crystal	symmetry	system	theory	remark	inverse-square step repulsion constant A (A/w² contribution to the step energy per length at separation w) [meV Å]
Cu	Fm-3m	B step (close-packed, with a triangular microfacet) on the (111) surface, unreconstructed, one layer high	r2SCAN+rVV10 on rescaled PBEsol geometries	not checked against measurements; not resolved from the numerical error	171